Computed values

## a shorted capacitor of polar (Pca21) Hf0.5Zr0.5O2 (001) between W(110) electrodes, 8 cation planes thick, ordered alloy, bcc W strained to fit the film, single domain, polarization counted from cubic fluorite, with Ga in place of all the outermost cations and 1/2 O removed for each outermost cation at its top interface, polarized away from the top interface
PBEsol with a finer k-mesh on r²SCAN+rVV10 geometries results
remark: the same calculation in HSE06 missed its lab check; an interface reacted
electron barrier (interface that the polarization points away from): 2.55 eV
electron barrier (interface that the polarization points toward): 1.75 eV
hole barrier (interface that the polarization points away from): 1.49 eV
hole barrier (interface that the polarization points toward): 2.30 eV

## bare GaN(10-10), surface Ga atom (bonded to 3 N, and to F of the adsorbate; 0.1 Å below the adsorbate-free surface's top heavy atom; Ga-N 1.89 to 1.94 Å, Ga-adsorbate F 1.92 Å) beside intact adsorbed SiF4, coverage 1.01 per nm²
r²SCAN ΔSCF on r²SCAN+rVV10 geometries results
remark: its lab check passed, but had no case like this; partly dissociated, with a bond stretched by over 18%
core-level Ga 2p3/2 binding-energy shift (relative to the substrate's own line): 1.12 eV
initial-state part of the Ga 2p3/2 shift (relative to the substrate's own line): 0.73 eV
final-state (screening) part of the Ga 2p3/2 shift (relative to the substrate's own line): 0.39 eV

## tungsten semicarbide (W2C) (P-31m), interstitial beryllium (Be_i)
RPBE on r²SCAN geometries results
remark: not checked against measurements
solution energy (against bulk Be): 1.68 eV

## non-crystalline In–Ga–Zn oxide with [In]:[Ga]:[Zn] = 1:3:6, O atom (bonded to 1 Ga and 2 Zn; 2.38 Å from the defect) at an O vacancy (charge +2; the missing O was bonded to 2 Ga and 1 Zn; nearest metals Ga at 1.8 Å, Zn at 1.9 Å, Ga at 2.7 Å, In at 3.1 Å and Zn at 3.1 Å)
LAK on r²SCAN geometries results
remark: such values missed their lab check; a learned potential made the glass
quadrupole coupling C_Q of ¹⁷O: -4.19 MHz

## amorphous Ga2O3, Ga atom (bonded to 4 O; 3.15 Å from the defect) at interstitial H (charge -1; as a hydroxyl; nearest metals Ga at 2.4 Å, Ga at 2.6 Å, Ga at 2.8 Å, Ga at 2.8 Å and Ga at 2.9 Å)
r2SCAN meta-GGA results
remark: such values missed their lab check; a learned potential made the glass; metals trap two of the electrons
quadrupole coupling C_Q of ⁷¹Ga: 28.6 MHz
field-gradient asymmetry η: 0.27

## N on O's site with added H near the interface of amorphous Al2O3 on β-Ga2O3(-201), 3.3 Å into β-Ga2O3 from interface 1
HSE06 hybrid DFT results
remark: one site in one model; the passivant doesn't stay bonded at the defect
net spin moment (charge state +1): 1 μB
largest Hirshfeld spin of one atom, on N (charge state +1): 0.78 μB

## zirconium orthosilicate (ZrSiO4) (I41/amd), phosphorus on the oxygen site (P_O)
HSE06 hybrid DFT results
remark: not checked against measurements
highest stable charge: 7 e
lowest stable charge: -1 e

## non-crystalline In–Ga–Zn oxide with [In]:[Ga]:[Zn] = 1:1:2, O atom (neighbours Zn at 1.87 Å (which has 4 O), Zn at 1.90 Å (4 O), In at 2.09 Å (5 O)), sample 8, generated by quenching, no defect introduced, smeared by 1 eV, energy axis anchored to the peak position measured for ZnO
LAK with a full core hole on r²SCAN geometries results
remark: such values missed their lab check; a learned potential made the glass
peak energy of the O K-edge absorption (5th of 5 peaks): 546.4 eV